Calculated properties

hexagonal WTeSe (P-6m2), at 600 K
functional: r2SCAN+rVV10
phonon frequency at 50% of cumulative κ_lat (grain size 100 nm): 69 cm^-1
phonon frequency at 90% of cumulative κ_lat (grain size 100 nm): 107 cm^-1

jeppeite (K2Ti6O13) (C2/m), at 600 K
functional: r2SCAN
phonon thermal conductivity in the a direction inside one 100 nm grain: 1.6 W/m·K
intragrain lattice thermal conductivity along b for a grain size of 100 nm: 3.0 W/m·K
lattice contribution to the thermal conductivity along c within one grain of size 100 nm: 2.4 W/m·K

SrMo2O4(AsO4)2 (P21/c), at 300 K
functional: r2SCAN
100 × F_cubic/F_harmonic at classical thermal displacements: 14
four-phonon share of heat-carrying phonon scattering in per cent: 14
coherences' conductivity κC as a percentage of total lattice thermal conductivity: 26

CsPt2Se3 (R-3m), holes
functional: r2SCAN + SOC
remark: The undoped crystal's own electrons and holes change the coefficient by 10 μV/K or more up to 10¹⁹ per cm³ at 900 K, and the second set's often at heavier doping and lower temperature too. Those values, of which some even have their sign reversed, hang on the gap, and on giving electrons and holes the same relaxation time. r2SCAN usually makes a gap too narrow. HSE06 gives these bands a gap of 1.59 eV
maximum PF/τ at 300 K: 11 ×10¹⁰ W/(m K² s)
maximum PF/τ at 600 K: 20 ×10¹⁰ W/(m K² s)
maximum PF/τ at 900 K: 25 ×10¹⁰ W/(m K² s)

MoSi2-type Ti2Zn (I4/mmm)
functional: r2SCAN
λ: 0.61
proportion of the total e-ph coupling strength λ carried by the three lowest-lying branches: 49 %
superconducting critical temperature Tc: 3.0 K
Tc^aniso: 3.5 K
superconducting transition temperature from the McMillan formula: 3.4 K
Allen-Dynes superconducting critical temperature: 3.5 K

cubic Mg4Ir7As6 (Im-3m)
functional: PBEsol + SOC
phonon energy at which the cumulative resistivity at 77 K reaches 50% of its total: 12 meV

Sb2O3 (Pccn), electrons
functional: r2SCAN + SOC
maximum PF/τ at 300 K: 6.1 ×10¹⁰ W/(m K² s)
maximum PF/τ at 600 K: 16 ×10¹⁰ W/(m K² s)
maximum PF/τ at 900 K: 29 ×10¹⁰ W/(m K² s)

BaGaAlS4 (P4/nbm), at 600 K
functional: r2SCAN+rVV10
100 × F_cubic/F_harmonic at classical thermal displacements: 24
four-phonon share of heat-carrying phonon scattering in per cent: 12
coherences' conductivity κC as a percentage of total lattice thermal conductivity: 7

OI-HfO2, p-type transport
functional: r2SCAN + SOC
Seebeck coefficient α for a doping density of 1e+18/cm³ at 600 K: 812 μV K⁻¹
Seebeck coefficient α for a doping density of 1e+19/cm³ at 600 K: 614 μV K⁻¹
Seebeck coefficient α for a doping density of 1e+20/cm³ at 600 K: 417 μV K⁻¹
Seebeck coefficient α for a doping density of 1e+21/cm³ at 600 K: 227 μV K⁻¹

monoclinic CuAu2InO6 (C2/c), electron carriers
functional: r2SCAN + SOC
remark: The undoped crystal's own electrons and holes change the coefficient by 10 μV/K or more up to 10¹⁸ per cm³ at 600 K and up to 10²⁰ at 900 K, and the second set's often at heavier doping and lower temperature too. Those values hang on the gap, and on giving electrons and holes the same relaxation time. r2SCAN usually makes a gap too narrow. HSE06 gives these bands a gap of 1.81 eV
maximum PF/τ at 300 K: 16 ×10¹⁰ W/(m K² s)
maximum PF/τ at 600 K: 21 ×10¹⁰ W/(m K² s)
maximum PF/τ at 900 K: 22 ×10¹⁰ W/(m K² s)

monoclinic Sr3Si2As4 (C2/c), at 300 K
functional: r2SCAN+rVV10
frequency below which phonons contribute 50% of κL: 48 cm^-1
frequency below which phonons contribute 90% of κL: 115 cm^-1

tetragonal HfZr2Ni4Bi2Sb2 (I-42m), at 300 K
functional: r2SCAN
median free path ℓ of the phonons that carry heat: 84 nm
median group velocity of heat-carrying phonons: 2.4 km s⁻¹
median lifetime of the phonons responsible for heat conduction: 33 ps

manganotantalite (MnTa2O6)
functional: r2SCAN+U
closest Ta–O contact distance: 1.81 Å
closest Mn–O contact distance: 2.15 Å

rhombohedral LaFeO3 (R-3c)
functional: r2SCAN+U
remark: has imaginary modes
min. phonon freq. (imag. as negative): -22 cm^-1
maximum phonon wavenumber: 685 cm^-1

triclinic CaBiO(PO4) (P-1)
functional: HSE06
clamped-ion dielectric permittivity ε(∞): 3.39
real part of the refractive index: 1.84
Δn: 0.101
normal-incidence reflectance below the band gap: 0.088
electronic part of the polarisability (αel): 11.8 Å³ per formula unit

Ag2CoCr2S6 (C2/m)
functional: r2SCAN
remark: without LO-TO splitting
ω_max(Γ): 401 cm^-1